## (1 0 0) NiTiGe2 surface (space group Pmn21, #31), thickness t = 5.8 Å
DFT-PBE results
density of states within about 0.2 eV of the Fermi level: 0.781 states/eV per atom

## 2H-vanadium disulfide, freestanding sheet, N = 3 layers
DFT (LDA) results
density of states within about 0.2 eV of the Fermi level: 0.639 states/eV per atom
spin polarisation near the Fermi level: -17.77 %
largest spin moment on one atom: 0.780 μB